Computed values

rhombohedral Pb$_3$SnSTe$_3$ (space group R3m), uniaxial strain ∥ [0001]: -1% | HSE | computed minimum direct energy gap: 0.773 eV | ΔE vs. the undeformed cell: 0.293 meV per atom | uniaxial stress (tension positive): -0.328 GPa
cubic CsInH$_4$ (space group F-43m) | HSE | computed minimum direct energy gap: 5.448 eV | hole conductivity effective mass (directional harmonic mean): 1.263 m0 | polycrystalline shear modulus in the Voigt-Reuss-Hill approximation: 3.95 GPa | E$_{VRH}$: 9.86 GPa | C11: 14.19 GPa | C12: 2.71 GPa
monoclinic SrW$_2$O$_6$ (space group C2/m), (001) in-plane biaxial strain of -1.5%, no out-of-plane cell relaxation | HISS+SOC | computed minimum direct energy gap: 3.080 eV | ΔE vs. the undeformed cell: 7.531 meV per atom | mean biaxial stress (tension positive): -6.048 GPa
monoclinic ordered Al$_{0.25}$In$_{0.25}$Ga$_{0.5}$P$_{0.75}$As$_{0.25}$ (space group Cm) | PBEsol+SOC | computed minimum direct energy gap: 1.162 eV